[rev-vdW-DF2] HfH(NH2) adsorbate on the Hf/N-terminated HfN(100) facet: internal N-H bond length of the adsorbate = 1.03 Å